Simulation summary

HfO₂ (amorphous) contacted on both sides by Ti₃AlC(001), Hf atom (bonded to 5 O at 2.04 to 2.14 Å and 1 F at 2.28 Å; bonded to the added F; 2.9 Å into the amorphous HfO2 from the electrode's outer plane) at F on O's site (1.8 Å into the amorphous HfO2 from the electrode's outer plane) in a stack; PBEsol ΔSCF on r²SCAN geometries (remark: atoms' shifts narrowly missed their lab check; one small model of the interface; the stack's own moments are left out; a final state screened by an electron from the metal, up to 1 eV under the poorly screened one; the oxide's binding energies are probably too high); Hf 4f XPS binding energy difference (solid vs. Fermi level minus gas-phase HfF₄ vs. vacuum level): -8.15 eV
o-Hf₀.₅Zr₀.₅O₂ layer with TiN(111) contacts on both sides and a surplus of 5.6 O atoms per nm², Hf atom (bonded to 6 O at 2.05 to 2.40 Å and 1 N at 2.09 Å; 2.1 Å from the defect's centre; 2.8 Å into the orthorhombic Hf0.5Zr0.5O2 from the electrode's outer plane that the polarization points towards) at an O vacancy (1.5 Å outside the electrode's outer plane that the polarization points towards) in a stack; r²SCAN ΔSCF (remark: atoms' shifts narrowly missed their lab check; one small model of the interface; the oxide has a head-to-head domain wall; includes a wider rearrangement of the stack; atoms move off their sites; a final state screened by an electron from the metal, up to 1 eV under the poorly screened one; the oxide's binding energies are probably too high); Hf 4f XPS binding energy difference (solid vs. Fermi level minus gas-phase HfF₄ vs. vacuum level): -8.65 eV